DFT results

Mo(110)-(2×1)-O (θ = 1/2, 3-fold hollow sites), surface Mo atom (bonded to H, O and 10 Mo, and to O of the adsorbate; 1.1 Å below the adsorbate-free surface's top heavy atom) beside reacted acetylacetone (enol) (split into C5H7O2 (on Mo) and H (on Mo)), surface coverage 0.89 nm⁻² by r2SCAN on r2SCAN+rVV10 geometries (remark: other products may be lower) → Bader charge on Mo in the ground state 0.67 e, Bader charge on Mo in the core-hole state, including the charge of the hole 0.21 e